When CrP3O9 [C2/c] is calculated with r2SCAN+U shifted to the HSE06 gap, the onset of direct absorption at 1 per μm is 5.48 eV, the computed onset above band gap is 0.09 eV, the onset of direct absorption at 10 per μm is 6.51 eV, the direct absorption at 589 nm is 0.00 per μm and the efficiency of an ideal solar cell 0.5 μm thick by direct absorption is 0.0 %.
We ran r2SCAN shifted to the HSE06 gap on TlY₂F₇ [Cmmm] and found that its onset of direct absorption at 1 per μm is 6.93 eV, its computed onset above band gap is 0.31 eV, its onset of direct absorption at 10 per μm is 7.05 eV, its direct absorption at 589 nm is 0.00 per μm and its efficiency of an ideal solar cell 0.5 μm thick by direct absorption is 0.0 %.